Calculated properties

r2SCAN meta-GGA predicts that Fe2 Ni3 (C2/m, No. 12) has a swelling on filling with N of 26.0 %, a mean binding energy of N in the voids of -0.30 eV, a N atoms taken up per formula unit of 2, an energy above rivals once filled with N of 154 meV per atom and a size of the change of volume for each N atom added of 7.21 Å³.